Simulation summary

| formula | case | method | remark | result |
|---|---|---|---|---|
| HCHO* → HCO* + H* on Cp-precovered Rh(111) (1.9 Cp/nm²) | lateral cell area: 1.57 nm² | harmonic transition-state theory on optB88-vdW//rev-vdW-DF2 | the same calculation in rev-vdW-DF2 missed its lab check on clean surfaces' barriers | log10 of the forward rate coefficient in s⁻¹ at 200 °C 12.4; log10 of the forward rate coefficient in s⁻¹ at 300 °C 12.5; log10 of the forward rate coefficient in s⁻¹ at 400 °C 12.6; log10 k$_{b}$ (s⁻¹ per site, unit coverages) at 300 °C 7.3 |
| the reaction Ir(C2H4)2(acac)* → Ir(CH3C(O)CC(CH3)O)(C2H4)2* + H* on Ir(111) precovered with 11.2 Al per nm² | 1.61 nm² cell, acac: acetylacetonate | harmonic transition-state theory on RPBE//rev-vdW-DF2 | the surface itself rearranges; an adsorbed state may be short-lived; the barrier may be too high, as the path starts above the reactants' lowest state; the search may have missed a lower arrangement of the layer; may be too fast, as any rise to the separated fragments isn't counted | log10 of the forward rate coefficient in s⁻¹ at 200 °C -4.5; log10 of the forward rate coefficient in s⁻¹ at 300 °C -1.2; log10 of the forward rate coefficient in s⁻¹ at 400 °C 1.2 |
| the reaction RuCp2* → Ru(Cp)* + (Cp)* on Ru(0001) precovered with 3.8 CO per nm² | 1.59 nm² cell | harmonic transition-state theory on optB88-vdW//rev-vdW-DF2 | the same calculation in rev-vdW-DF2 missed its lab check on clean surfaces' barriers; the saddle is mainly another motion than the bond's breaking; may be too fast, as any rise to the separated fragments isn't counted | log10 of the forward rate coefficient in s⁻¹ at 200 °C -1.2; log10 of the forward rate coefficient in s⁻¹ at 300 °C 1.2; log10 of the forward rate coefficient in s⁻¹ at 400 °C 2.9 |
| surface reaction N$_{2}$O(ad) → NO(ad) + N(ad) on ethylbenzene-modified Mo(110) (1.7 molecules nm⁻²) | 1.75 nm² cell, PhEt: ethylbenzene | harmonic transition-state theory on optB88-vdW//rev-vdW-DF2 | the same calculation in rev-vdW-DF2 missed its lab check on clean surfaces' barriers; it may split as it lands; the search may have missed a lower arrangement of the layer | log10 of the forward rate coefficient in s⁻¹ at 200 °C 8.3; log10 of the forward rate coefficient in s⁻¹ at 300 °C 9.1; log10 of the forward rate coefficient in s⁻¹ at 400 °C 9.8 |